We ran DFT (r2SCAN) on ZnFe2TcO6 (No. 146) and found that its net magnetic moment is 0.3 μB per atom.
We ran r2SCAN+rVV10 on Ti6Cu2Te (No. 69) and found that its density is 6.14 g/cm³, its energy above competing phases is 91 meV/atom, its cohesive energy is 4.66 eV/atom and its states at Fermi level is 0.52 per eV per atom.
When LiCuSe (No. 139) is calculated with r2SCANh, the formation energy is -0.7 eV per atom.
When FeCrV2O8 (No. 51) is calculated with r2SCAN+U, the calculated least direct gap is 2.11 eV.
Experimentally, ZrI2 (α (β-MoTe2 type), P21/m) has a band gap of 0.1 eV (approximate, electrical). When ZrI2 (No. 160) is calculated with hybrid DFT (HSE06), the calculated band gap is 0.9 eV.
We ran hybrid DFT (HSE06) on Zn2SiTe4 (No. 82) and found that its calculated least direct gap is 1.78 eV.
We ran DFT (r2SCAN) on Ti6P2N (C2/m) and found that its volume is 14 Å³ per atom.
When Al2Si3O8(OH)2·H2O (No. 1) is calculated with r2SCAN+rVV10, the formation energy is -2.5 eV per atom.
When As2P2Te (No. 19) is calculated with DFT (r2SCAN), the formation energy is 0.0 eV per atom.
We ran DFT-PBE on Zn2SiS4 (I-4) and found that its density is 3.30 g/cm³, its energy above competing phases is 41 meV/atom and its cohesive energy is 3.44 eV/atom.
We ran r2SCAN+rVV10 on Hg2As3Cl (No. 15) (remark: without LO-TO splitting) and found that its highest zone-center phonon frequency is 265 cm⁻¹.
We ran DFT (r2SCAN) on KBiFeOsO6 (No. 146) and found that its volume is 13 Å³ per atom.
We ran DFT (r2SCAN) on RbCoO3 (No. 194) and found that its net magnetic moment is 0.4 μB per atom.
When Ca3SiO (No. 221) is calculated with DFT-PBE, the density is 2.60 g/cm³, the energy above competing phases is -13 meV/atom, the cohesive energy is 4.15 eV/atom and the states at Fermi level is 0.00 per eV per atom.
We ran r2SCAN+rVV10 on LiAg3S2 (No. 72) and found that its formation energy is -0.4 eV per atom.
When FrCuF3 (No. 15) is calculated with hybrid DFT (HSE06), the calculated band gap is 4.9 eV.